Computed values

Crystal & Space group & Functional & Heat of formation [eV/atom] \\
\hline
Tb2PdAg & Fm-3m & DFT (r2SCAN) & -0.61 \\